diamond-cubic germanium, substitutional sodium dopant, q = -3, Na displaced from the lattice site on relaxation, similar to a vacancy–interstitial complex by r2SCAN (remark: rough, as an atom is too loosely held to be harmonic) => Na–Ge stretching force constant for the nearest Ge among the neighbors of Na and of its initial site 2.7 eV/Å², longitudinal force constant between Na and each of the 2nd to 3rd nearest Ge atoms neighboring it or its starting site 2.5 eV/Å², radial force constant for the 4th shortest Na–Ge contact (counting Ge atoms neighbouring Na or its unrelaxed site) 2.4 eV/Å², radial force constant for the 5th shortest Na–Ge contact (counting Ge atoms neighbouring Na or its unrelaxed site) 0.7 eV/Å², longitudinal spring constant between sodium and its 6th through 7th nearest germanium atoms among the neighbors of its relaxed and initial positions 0.6 eV/Å²
Ni(iPr-amd)2 adsorbed on Al/Ni-terminated NiAl(110) precovered with 2.4 CH3 per nm², 1.64 nm² cell, iPr-amd: N,N'-diisopropylacetamidinate by rev-vdW-DF2 => nearest-neighbour Ni_ads–Al_surf distance 2.29 Å, shortest Ni(adsorbate)–Ni(surface) bond length 2.51 Å
single oxygen vacancy with 2 extra H near the amorphous HfO2/amorphous SiO2 heterointerface (model 2), depth in a-HfO2 = 0.3 Å, relative to interface 1 by TASK (remark: one site in one model; a metastable level in HSE06; the passivant doesn't stay bonded at the defect; includes a wider rearrangement of the stack; an unsure charge correction; its depth differs with its charge; the same calculation in HSE06 missed its lab check) => E(+3/+2) − E_V, with E_V of amorphous HfO2 0.52 eV
amorphous In-Ga mixed oxide with a molar In-to-Ga ratio of 1:1, O atom (bonded to 2 In and 1 Ga; 3.24 Å from the defect) at an O vacancy holding one H (charge +1; as H on metal; the missing O was bonded to 1 In and 2 Ga; nearest metals Ga at 1.6 Å, In at 2.2 Å, Ga at 2.8 Å, In at 3.4 Å and Ga at 3.6 Å) by r2SCAN (remark: not checked against measurements; a learned potential made the glass; includes a lasting rearrangement of the glass; without the cell's charged background, about 0.2 eV higher per unit of positive charge; with the core hole its sign may differ) => initial-state ΔBE(O 1s) vs. the O mean in the defect-free film 0.72 eV, initial-state O 1s core-level binding energy shift relative to the same atom in the defect-free structure 0.19 eV
amorphous Y2Si2O7 network, one Ne atom by transition-state theory on r²SCAN+rVV10 (remark: not checked against measurements; a learned potential made the glass; uncertain by an order of magnitude or more; a real film may be far more permeable) => common logarithm of the infinite-dilution permeability in mol m⁻¹ s⁻¹ Pa⁻¹ at T = 25 °C (median of 5 supercells) -46.9, common logarithm of the infinite-dilution permeability in mol m⁻¹ s⁻¹ Pa⁻¹ at T = 200 °C (median of 5 supercells) -34.7, common logarithm of the infinite-dilution permeability in mol m⁻¹ s⁻¹ Pa⁻¹ at T = 400 °C (median of 5 supercells) -28.5, common logarithm of the infinite-dilution permeability in mol m⁻¹ s⁻¹ Pa⁻¹ at T = 900 °C (median of 5 supercells) -22.2
BaTiO3 perovskite, 4 Ba replaced by K and 4 Ti replaced by Ta, 8 formula units, single SQS, relaxed to zero stress by HSE06 on r²SCAN+rVV10 geometries (remark: not checked against measurements) => energy of formation from the perovskites, 0.5 BaTiO3 + 0.5 KTaO3 55.3 meV per formula unit
baddeleyite-type hafnia, nitrogen-tantalum pair (N(O)–Ta(Hf)), on O bonded to 4 Hf at 2.20 Å on average, magnetization 0 μB per cell at charge 0 and 1 μB per cell at charge -1 by DD-r²SCAN (remark: such values missed their lab check) => vertical PL energy, conduction band electron captured by the defect at q = 0 0.25 eV, optical ionization energy (vertical) for electron detrapping from charge -1 2.02 eV
ferroelectric Pca2_1 HfO2(001) film sandwiched between B-terminated TiB2(0001) electrodes under short-circuit conditions, film: 8 cation layers, single domain, electrodes: AlB2-type TiB2 strained to film, interfaces: abrupt, polarization reference: cubic fluorite by RPBE on r²SCAN+rVV10 geometries (remark: the same calculation in r2SCAN+rVV10 missed its lab check; includes any change in the interface's bonding) => change in the interfacial barrier E_C − E_F on ferroelectric switching (P away from minus toward the electrode) -0.83 eV
initially bare In0.5Ga0.5As(110), after adsorbing 2.7 Cl per nm², 1.46 nm² cell by r²SCAN+rVV10 (remark: a rebuilt layer, which a real surface needn't reach; the alloy is an ordered stand-in; this method missed its lab check on level shifts) => ΔE_vac vs. the unmodified surface (referenced to the potential deep in the slab) 0.95 eV
corundum (aluminum oxide), zinc-hydrogen pair (Zn(Al)–H(i)), μ_tot(q = 0) = 0 μB, μ_tot(q = -1) = 1 μB, q = -1 in a metastable atomic configuration by DD-r²SCAN (remark: one charge is never the lowest (negative U); such values missed their lab check) => optical ionization energy (vertical) for electron detrapping from charge -1 7.18 eV, vertical emission energy for radiative hole capture at charge state -1 2.97 eV
amorphous indium gallium zinc oxide with an atomic ratio of In:Ga:Zn = 10:1:1, In atom (bonded to 5 O; 3.18 Å from the defect) at an O vacancy holding one H (charge -1; as H on metal; the missing O was bonded to 4 In; nearest metals In at 1.7 Å, In at 1.9 Å, In at 2.6 Å, In at 2.6 Å and In at 4.0 Å) by r2SCAN (remark: such values missed their lab check, which had only other elements; a learned potential made the glass; it may ionize in a larger cell; metals trap two of the electrons, and in HSE06 such forms are almost never as stable as charge +1) => QCC C_Q for In-115 -152 MHz, EFG asymmetry parameter η 0.60
hydroxylated (-111) surface of monoclinic ZrO2 (2.3 terminal OH/nm², 2.3 bridging OH/nm², 2.3 H2O/nm²), surface Zr atom (bonded to 6 O, and to N of the adsorbate; 1.9 Å below the adsorbate-free surface's top heavy atom) beside the adsorbed product of the step O-H* + Hf(NEtMe)4 → O-Hf(NEtMe)3* + HNEtMe, surface coverage 0.75 nm⁻² by HSE06 ΔSCF on r²SCAN+rVV10 geometries (remark: its lab check passed, but had no case like this; the product may have lower forms; less sure for a transition metal in a compound) => Zr 3d5/2 chemical shift referenced to the substrate's own Zr 3d5/2 line 0.03 eV
amorphous In-Ga mixed oxide with a molar In-to-Ga ratio of 3:1, In atom (bonded to 4 O at 2.02 to 2.10 Å), non-defective cell, melt-quench realization 7 by LAK on r²SCAN geometries (remark: such values missed their lab check, which had only other elements; a learned potential made the glass) => QCC C_Q for In-115 162 MHz
amorphous Ga-Zn mixed oxide with a molar Ga-to-Zn ratio of 1:5, O atom (neighbours Ga at 1.79 Å (which has 4 O), Zn at 1.92 Å (3 O), Zn at 1.93 Å (4 O); 2.71 Å from the defect) at an O vacancy (charge 0; the missing O was bonded to 1 Ga and 2 Zn; nearest metals Ga at 1.6 Å, Zn at 1.6 Å, Zn at 1.7 Å, Zn at 3.2 Å and Ga at 3.3 Å), 1 eV smearing, energy calibration from the experimental ZnO peak position by r²SCAN with half a core hole (remark: not checked against measurements; a learned potential made the glass) => O K-edge absorption cross section at the 1st of 2 peaks 1.30 Mb, peak absorption cross section at the oxygen K edge (2nd peak out of 2) 0.67 Mb
amorphous indium gallium zinc oxide with an atomic ratio of In:Ga:Zn = 1:2:1, Ga atom (bonded to 5 O; 3.84 Å from the defect) at an O vacancy (charge +2; the missing O was bonded to 1 In and 2 Ga; nearest metals Ga at 2.1 Å, Ga at 2.3 Å, In at 3.2 Å, In at 3.4 Å and Ga at 3.5 Å) by r2SCAN (remark: such values missed their lab check; a learned potential made the glass; the structure isn't a minimum in HSE06; includes a lasting rearrangement of the glass) => quadrupole interaction constant C_Q of the ⁷¹Ga nucleus -17.8 MHz, EFG asymmetry parameter η 0.51
SiCl4 adsorbed on Si-terminated CoSi2(111) precovered with 0.7 iPr-dad per nm², 1.49 nm² cell, iPr-dad: 1,4-diisopropyl-1,4-diazabutadiene by rev-vdW-DF2 => intra-adsorbate Cl–Si bond length 2.04 Å
silicon carbide (space group F-43m), N_C substitutional defect at a 90° Shockley partial with Si core, Burgers vector 1/6⟨112⟩, line along ⟨110⟩, glide plane (111), core structure: glide set, with the double-period reconstruction, one defect per 12.3 Å of line by dielectric-dependent r²SCAN hybrid on r²SCAN geometries (remark: the same calculation in r2SCAN missed its lab check in Si) => defect–dislocation binding energy for q = +1, positive for attraction 0.38 eV
second transition state in the aqueous oxidation of the Si-Si bond of SiH2(OH)-SiH3 (a cluster model of silicon) by H2SO5, 3 further explicit waters, etchant at 1 mol/L, its parts already together, multistep oxidation; at this point: Si-O forms, Si-Si breaks, O-O breaks and 2 H transfers by B3LYP-D4/C-PCM => Si–Si distance to the leaving group 2.452 Å, magnitude of the unstable-mode frequency 497 1/cm
hydroxylated (001) face of anatase-phase TiO2 bearing 4.7 terminal OH groups per square nanometer, surface O atom (bonded to 2 Ti, and to Ti of the adsorbate; 1.0 Å below the adsorbate-free surface's top heavy atom) beside the adsorbed product of the step O-H* + TiCl4 → O-TiCl3* + HCl, surface coverage 0.78 nm⁻² by HSE06 ΔSCF on r²SCAN+rVV10 geometries (remark: its lab check passed, but had no case like this; the real surface's full reconstruction is left out; the product may have lower forms) => E_B(O 1s) (adsorbate-free surface E_vac = 0, calibrated to one experimental line) 536.02 eV, O 1s chemical shift referenced to the substrate's own O 1s line 0.26 eV
Cp adsorbed on Si-terminated NiSi2(111) precovered with 5.2 CH3 per nm², periodic surface cell of 1.15 square nanometres by rev-vdW-DF2 (remark: this method missed its lab check on clean surfaces) => formation energy relative to CH4(g) and H2(g) 5.79 eV, E_ads − E_ads(clean surface), positive if weaker 0.61 eV
the gas-phase abstraction Al(CH3)2Cl + Br → Al(CH2)(CH3)Cl + HBr by transition-state theory with Eckart tunneling on CCSD(T)//ωB97X-D3(BJ) (remark: this method's rates of abstraction were about tenfold off measurements; the pair may be trapped as a complex; its basis overbinds saddles with such heavy atoms, so the barrier is probably too low) => log₁₀ of the second-order rate constant (cm³ molecule⁻¹ s⁻¹) in the infinite-pressure limit at 100 °C -16.5, log₁₀ of the second-order rate constant (cm³ molecule⁻¹ s⁻¹) in the infinite-pressure limit at 200 °C -15.4, log₁₀ of the second-order rate constant (cm³ molecule⁻¹ s⁻¹) in the infinite-pressure limit at 300 °C -14.6, log₁₀ of the second-order rate constant (cm³ molecule⁻¹ s⁻¹) in the infinite-pressure limit at 400 °C -14.0
TS of the protolysis BCl2F(g) + HF(g) → BClF2(g) + HCl(g), S = 0 pathway by ωB97X-D3(BJ) => abs(ν_imag) 937 1/cm, Hirshfeld charge of the first reactant fragment -0.10 e
Ga vacancy with added H near the interface of pseudomorphic Al0.25Ga0.75N on GaN(0001), 4.2 Å into the Al0.25Ga0.75N from interface 1, the Ga face, (0001), of GaN against Al0.25Ga0.75N by r2SCAN (remark: one site in one model; the defect moves or rebonds away from this site; a broken-symmetry spin state; not checked against measurements) => E_b vs. free H atom (E_F = E_V of GaN, positive when bound) 4.62 eV
CdTe (space group F-43m), in shear on (110) along [1-10], other stresses relaxed by r2SCAN (remark: not checked against measurements; in r2SCAN an instability sets in before the peak) => γ_eng at τ_peak 59.5 %
reaction AlH2(iPr-amd)* → AlH2* + iPr-amd* on Al/Cu-terminated η2-CuAl(001) (axes b < c < a), iPr-amd: N,N'-diisopropylacetamidinate by r²SCAN+rVV10//rev-vdW-DF2 (remark: the same calculation in rev-vdW-DF2 missed its lab check; the barrier may be too low, as DFT didn't follow the whole path) => barrier height from the adsorbed reactant to the transition state 0.98 eV, apparent activation energy relative to the gas-phase reactant -1.52 eV
amorphous Ga-Zn mixed oxide with a molar Ga-to-Zn ratio of 2:1, O atom (neighbours Ga at 1.83 Å (which has 4 O), Ga at 1.83 Å (3 O), Zn at 1.97 Å (4 O); 2.88 Å from the defect) at an O vacancy (charge +1; the missing O was bonded to 2 Ga and 1 Zn; nearest metals Ga at 1.9 Å, Zn at 2.5 Å, Zn at 2.9 Å, Ga at 3.2 Å and Ga at 3.5 Å) by HSE06 on r²SCAN geometries (remark: not checked against measurements; a learned potential made the glass; this form is never the stable one in HSE06) => isotropic ¹⁷O hyperfine constant a_iso -76.0 MHz, smallest-magnitude ¹⁷O A-tensor principal component -62.0 MHz, principal value of A(¹⁷O) with the second-largest magnitude -63.0 MHz, largest-magnitude principal value of the ¹⁷O hyperfine tensor -103 MHz
aq. reaction producing SiH2(OH)2 + H2 from H2O + SiH3(OH), 1 molar in pure water, molecules treated as undissociated, explicit solvent omitted by DLPNO-CCSD(T)/CBS//B3LYP-D4 plus ωB97M-V/SMD solvation (remark: checked against only a few measurements) => ΔG_rxn at 25 °C -83.3 kJ/mol
amorphous In-Ga mixed oxide with a molar In-to-Ga ratio of 1:5, O atom (bonded to 3 Ga; 3.45 Å from the defect) at interstitial H (charge -1; as H on metal; nearest metals Ga at 1.5 Å, Ga at 2.7 Å, Ga at 2.8 Å, Ga at 2.9 Å and Ga at 3.1 Å) by LAK on r²SCAN geometries (remark: such values missed their lab check; a learned potential made the glass; usually not the lowest form at this charge) => C_Q (e²qQ/h) of ¹⁷O 4.58 MHz
Ru(acac) adsorbed on Al-terminated RuAl(100) precovered with 7.4 Al per nm², 1.61 nm² cell, acac: acetylacetonate by rev-vdW-DF2 (remark: the surface itself rearranges) => nearest-neighbour Ru_ads–Al_surf distance 2.39 Å, nearest-neighbour C_ads–Al_surf distance 2.04 Å, nearest-neighbour O_ads–Al_surf distance 1.81 Å, d_max(C-C) within the adsorbate 1.52 Å, longest C–O bond in the adsorbed species 1.49 Å, intra-adsorbate Ru–O bond length 2.26 Å
W-site-doped 2H-WS2 (P63/mmc) with an atomic ratio Tc/(W + Tc) of 4.17% (7.7×10²⁰ cm⁻³), bulk, neutral dopants in a periodic supercell, pristine r2SCAN+rVV10 lattice constants, C2v site symmetry, SOC neglected by TASK on r²SCAN+rVV10 geometries (remark: not checked against measurements; another form is close in energy, and other methods may prefer it) => E_C at 0.25 of K→H minus E_CBM (undoped host) 0.023 eV, doping-induced change in the separation from the CB minimum of the conduction valley at 0.25 of the way from K to H -0.025 eV
α-cristobalite SiO2(101) with 4.9 single silanols per nm², reaction O-Ni(acac)* + HCOOH → O-Ni(O2CH)* + Hacac (co-reactant's ligand exchange; following O-H* + Ni(acac)2 → O-Ni(acac)* + Hacac; the grafted Ni is bonded to one O and one OH of the surface), 1.63 nm² cell by r²SCAN+rVV10 => ZPE(TS) − ZPE(adsorbed state) 0.03 eV, zero-point vibrational contribution to the energy of the activated complex, relative to the separated reactants -0.01 eV, ZPE contribution to the adsorption energy of the precursor state before reaction -0.04 eV, zero-point energy correction to the reaction energy from the separated reactants to the separated products -0.01 eV
thermal ALD of TiSi on Si-terminated TiSi(210) (axes b < c < a) from Ti(N(CH3)2)3Cp, then SiH3N(CH3)2, doses: 10 Pa for 2 s then 100 Pa for 10 s, with 5 s purges by a mean-field microkinetic model on RPBE//rev-vdW-DF2 (worse than guessing on published processes) (remark: this model missed its lab check; the model has no sink for the precursor's carbon, so any that stays limits growth; no growth of TiSi; that may be false, as this functional puts deposition too far uphill) => net Si GPC at 400 °C 0.00 atoms/nm², net Ti GPC at 400 °C 0.00 atoms/nm²